Within r2SCAN+rVV10, Tl₂Dy₂ZrSe₆ (No. 12) is found to have a Zr–Se nearest-neighbor distance of 2.71 Å, a Dy–Se nearest-neighbor distance of 2.84 Å and a Tl–Se nearest-neighbor distance of 3.23 Å.

Within DFT-r2SCAN, SrLaRh₂Ga₄ (No. 38) is found to have a Rh–Ga nearest-neighbor distance of 2.55 Å, a La–Rh nearest-neighbor distance of 2.84 Å and a Sr–Rh nearest-neighbor distance of 2.92 Å.

PtCu₆ (No. 166) was studied in DFT-r2SCAN, where its distance between nearest copper atoms equals 2.40 Å and its Pt–Cu nearest-neighbor distance equals 2.53 Å.

Within DFT-r2SCAN, ScZrRuCu (No. 216) is found to have a Sc–Cu nearest-neighbor distance of 2.81 Å, a Sc–Ru nearest-neighbor distance of 2.81 Å and a Zr–Ru nearest-neighbor distance of 2.81 Å.

La₂PdAu₃Zn₄ (No. 115) was studied in DFT-r2SCAN, where its Au–Zn nearest-neighbor distance equals 2.53 Å, its Pd–Zn nearest-neighbor distance equals 2.55 Å and its La–Pd nearest-neighbor distance equals 3.35 Å.

Within DFT-r2SCAN, SrGe₂ (strontium digermanide) (No. 62) is found to have a distance between nearest germanium atoms of 2.53 Å and a Sr–Ge nearest-neighbor distance of 3.24 Å.

Ag₅Au₁₂Al₂ (No. 71) was studied in DFT-r2SCAN, where its Au–Al nearest-neighbor distance equals 2.63 Å, its Ag–Au nearest-neighbor distance equals 2.76 Å and its distance between nearest gold atoms equals 2.86 Å.

La₂SnSi (No. 11) was studied in DFT-r2SCAN, where its Sn–Si nearest-neighbor distance equals 2.79 Å and its La–Si nearest-neighbor distance equals 3.17 Å.

KNaCd₃O₄ (No. 8) was studied in DFT-r2SCAN, where its Cd–O nearest-neighbor distance equals 2.11 Å, its Na–O nearest-neighbor distance equals 2.22 Å and its K–O nearest-neighbor distance equals 2.84 Å.

Ba3FeSb2O6 (C2/m) was studied in r2SCAN+U, where its Sb–O nearest-neighbor distance equals 2.01 Å, its Fe–O nearest-neighbor distance equals 2.05 Å and its Ba–O nearest-neighbor distance equals 2.79 Å.

CsSrMnI6 (P1) was studied in r2SCAN+U+rVV10, where its Mn–I nearest-neighbor distance equals 2.68 Å, its distance between nearest iodine atoms equals 2.93 Å, its Sr–I nearest-neighbor distance equals 3.23 Å and its Cs–I nearest-neighbor distance equals 3.82 Å.

Within DFT-r2SCAN, LaRhPdIn (No. 187) is found to have a Rh–In nearest-neighbor distance of 2.72 Å, a Pd–In nearest-neighbor distance of 2.78 Å, a La–Rh nearest-neighbor distance of 2.99 Å and a La–Pd nearest-neighbor distance of 3.10 Å.

Within DFT-r2SCAN, Mn₃FeAs₄ (No. 10) is found to have a Fe–As nearest-neighbor distance of 2.53 Å and a Mn–As nearest-neighbor distance of 2.55 Å.

Within DFT-r2SCAN, IrPdIn₂ (No. 225) is found to have an Ir–In nearest-neighbor distance of 2.81 Å and a Pd–In nearest-neighbor distance of 2.81 Å.

Within r2SCAN+U+rVV10, Mo₃N₂Cl₁₁ (No. 29) is found to have a Mo–N nearest-neighbor distance of 1.67 Å and a Mo–Cl nearest-neighbor distance of 2.26 Å.

RbY₂InSe₄ (No. 187) was studied in r2SCAN+rVV10, where its Y–Se nearest-neighbor distance equals 2.87 Å, its In–Se nearest-neighbor distance equals 3.27 Å and its Rb–Se nearest-neighbor distance equals 3.39 Å.